The reaction Al(CH3)3(g) → Al(CH3)2* + CH3* (dissociative adsorption; Al(CH3)2 goes to the Sb atom and CH3 to the In atom) at two bonded surface atoms (bare In and bare Sb) on clean InSb(110) (1.80 nm² cell) was studied in r2SCAN+rVV10, where its d(Al-Sb) of the new bond, product equals 2.63 Å and its d(C-In) of the new bond, product equals 2.18 Å.